Crystal  System  Theory  Remark  Co 2p3/2 XPS peak position on a Fermi-referenced binding-energy scale calibrated with one measured line [eV]
clean CoSi2(111) with the surface stacking sequence Si/Co/Si  surface Co atom (bonded to 7 Si, and to C of the adsorbate; 0.3 Å below the adsorbate-free surface's top heavy atom) beside reacted W(CO)6 (split into C5O5W (on Co and Si) and CO (on Co)), θ = 0.91 nm⁻²  r²SCAN ΔSCF on r²SCAN+rVV10 geometries  its lab check passed, but had no case like this; its calibration, in a metal, may not carry over; other products may be lower  779.08
pristine cobalt (0001) substrate  surface Co atom (bonded to 9 Co, and to Si of the adsorbate; 0.1 Å below the adsorbate-free surface's top heavy atom) beside reacted Si(nPr)Cl3 (split into C3H7ClSi (on Co) and 2 × Cl (on Co)), θ = 1.19 nm⁻²  r²SCAN ΔSCF on r²SCAN+rVV10 geometries  its lab check passed, but had no case like this; its calibration, in a metal, may not carry over; other products may be lower; about the mean of a spin-split line  778.45